1. alpha-gallium nitride, substitutional Ta on the Ga site (Ta<sub>Ga</sub>), charge state +1, total spin 1/2, point group approx. Cs: DD-PBE0 on HSE06 geometries summed spin population Σρ(Ga) 0.12 electrons, summed spin population Σρ(N) 0.20 electrons, summed spin population Σρ(Ta) 0.67 electrons